Simulation summary

compound & theory & remark & result \\
\hline
F-43m GaAs(100) on I4/mmm Ba4Sb2O(001) & r²SCAN+rVV10 with HSE06 band edges & - & VBO (GaAs relative to Ba₄Sb₂O) -0.197 eV; CBO (GaAs relative to Ba₄Sb₂O) 0.153 eV \\
I-42d CuAlS₂(101)/R-3m B₆As(01-12) heterointerface & r²SCAN+rVV10 with HSE06 band edges & - & VBO (CuAlS₂ relative to B₆As) 0.355 eV; CBO (CuAlS₂ relative to B₆As) 0.0989 eV \\
P42/mnm MgSb2O6(001) on Fd-3m Si(111) & r²SCAN+rVV10 with HSE06 band edges & - & VBO (MgSb₂O₆ relative to Si) -2.92 eV; CBO (MgSb₂O₆ relative to Si) -0.760 eV \\
I4/mmm Ba₄As₂O(101)/P-3m1 BaMg₂As₂(0001) heterointerface & r²SCAN+rVV10 with HSE06 band edges & - & VBO (Ba₄As₂O relative to BaMg₂As₂) 0.512 eV; CBO (Ba₄As₂O relative to BaMg₂As₂) 0.0714 eV \\
R-3m Sr₃P₂O₈(01-12)/Ibam Ba₂ZnSb₂(110) heterointerface, lattice match 2 & r²SCAN+rVV10 with HSE06 band edges & - & VBO (Sr₃P₂O₈ relative to Ba₂ZnSb₂) -4.60 eV; CBO (Sr₃P₂O₈ relative to Ba₂ZnSb₂) 2.32 eV \\
R-3c NdAlO₃(0001)/P4₂/mnm TiO₂(101) heterointerface & r²SCAN+rVV10 with HSE06 band edges & 4f levels left out & VBO (NdAlO₃ relative to TiO₂) -0.731 eV; CBO (NdAlO₃ relative to TiO₂) 1.57 eV \\
P-1 CaGe2O5(100) on R3m Sb2TeSe2(0001) & r²SCAN+rVV10 with HSE06 band edges & - & VBO (CaGe₂O₅ relative to Sb₂TeSe₂) -3.50 eV; CBO (CaGe₂O₅ relative to Sb₂TeSe₂) 0.668 eV \\
P4mm BaTiO₃(110)/Fm-3m CaF₂(110) heterointerface & r²SCAN+rVV10 with HSE06 band edges & - & VBO (BaTiO₃ relative to CaF₂) 3.11 eV; CBO (BaTiO₃ relative to CaF₂) -3.10 eV \\
Fm-3m MgO(100)/Cmce KO(010) heterointerface & r²SCAN+rVV10 with HSE06 band edges & - & VBO (MgO relative to KO) -1.09 eV; CBO (MgO relative to KO) 1.36 eV \\
P2₁/c La₂SiO₅(100)/Fd-3m Gd₂Ti₂O₇(100) heterointerface, lattice match 2 & r²SCAN+rVV10 with HSE06 band edges & 4f levels left out & VBO (La₂SiO₅ relative to Gd₂Ti₂O₇) 0.334 eV; CBO (La₂SiO₅ relative to Gd₂Ti₂O₇) 2.08 eV \\
R-3m Bi₂Te₃(0001)/Pnma MgB₄(100) heterointerface & r²SCAN+rVV10 with HSE06 band edges & - & VBO (Bi₂Te₃ relative to MgB₄) -1.90 eV; CBO (Bi₂Te₃ relative to MgB₄) -2.32 eV \\
P63mc CdSe(10-10) on Fm-3m GeTe(100), fit 2 & r²SCAN+rVV10 with HSE06 band edges & - & VBO (CdSe relative to GeTe) -1.64 eV; CBO (CdSe relative to GeTe) -0.466 eV \\
F-43m BeSe(110)/Ia-3 Gd₂O₃(110) heterointerface & r²SCAN+rVV10 with HSE06 band edges & 4f levels left out & VBO (BeSe relative to Gd₂O₃) 2.18 eV; CBO (BeSe relative to Gd₂O₃) 0.122 eV \\
P2₁/c Ba₂Bi₂O₅(100)/Pnma BiCuS₂(001) heterointerface & r²SCAN+rVV10 with HSE06 band edges & - & VBO (Ba₂Bi₂O₅ relative to BiCuS₂) -0.386 eV; CBO (Ba₂Bi₂O₅ relative to BiCuS₂) 1.14 eV \\
C2/m HgCdO₂(100)/Fd-3m Si(111) heterointerface & r²SCAN+rVV10 with HSE06 band edges & - & VBO (HgCdO₂ relative to Si) -0.829 eV; CBO (HgCdO₂ relative to Si) -0.0945 eV \\
F-43m ZnSe(110)/P-3m1 Rb₂PtC₂(10-10) heterointerface & r²SCAN+rVV10 with HSE06 band edges & - & VBO (ZnSe relative to Rb₂PtC₂) -2.60 eV; CBO (ZnSe relative to Rb₂PtC₂) -1.75 eV \\
R-3m RbSmO₂(0001)/Pnma GeS(100) heterointerface & r²SCAN+rVV10 with HSE06 band edges & 4f levels left out & VBO (RbSmO₂ relative to GeS) 0.824 eV; CBO (RbSmO₂ relative to GeS) 4.02 eV \\
Fm-3m RbH(100) on C2/m BiSe2(100) & r²SCAN+rVV10 with HSE06 band edges & - & VBO (RbH relative to BiSe₂) -0.0347 eV; CBO (RbH relative to BiSe₂) 2.92 eV \\
I4/mmm Li₂CN₂(101)/R-3m MgCN₂(01-12) heterointerface & r²SCAN+rVV10 with HSE06 band edges & - & VBO (Li₂CN₂ relative to MgCN₂) 0.275 eV; CBO (Li₂CN₂ relative to MgCN₂) 0.167 eV \\
Fd-3m Co₃O₄(110)/Pm-3m BaSnO₃(110) heterointerface, lattice match 2 & r²SCAN+rVV10 with HSE06 band edges & - & VBO (Co₃O₄ relative to BaSnO₃) 0.946 eV; CBO (Co₃O₄ relative to BaSnO₃) 1.56 eV \\
Fm-3m CaO(100)/Pbam Pb₃O₄(100) heterointerface & r²SCAN+rVV10 with HSE06 band edges & - & VBO (CaO relative to Pb₃O₄) 0.677 eV; CBO (CaO relative to Pb₃O₄) 4.25 eV \\
Pnnm PtO2(100) on P42/mnm SnO2(110), fit 3 & r²SCAN+rVV10 with HSE06 band edges & - & VBO (PtO₂ relative to SnO₂) 0.968 eV; CBO (PtO₂ relative to SnO₂) 0.228 eV \\
Cmcm Ca₃VN₃(010)/P6₃/mmc MgMoN₂(0001) heterointerface & r²SCAN+rVV10 with HSE06 band edges & - & VBO (Ca₃VN₃ relative to MgMoN₂) -1.49 eV; CBO (Ca₃VN₃ relative to MgMoN₂) -0.863 eV \\
F-43m TiPtSn(110)/Pm-3m TlBr(110) heterointerface & r²SCAN+rVV10 with HSE06 band edges & - & VBO (TiPtSn relative to TlBr) 1.28 eV; CBO (TiPtSn relative to TlBr) 0.632 eV \\